Calculated properties

When the (100) surface of Mn2HoSi2 [I4/mmm] (3.8 Å film) is calculated with SevenNet-l3i5 (machine-learned potential), the surface energy γ is 2.14 J/m2.

We ran PET-MAD-S 1.6 (machine-learned potential) on the (010) surface of Ag2HgSiS3Te [Cm] (7.9 Å film) and found that its surface energy γ is 0.23 J/m2.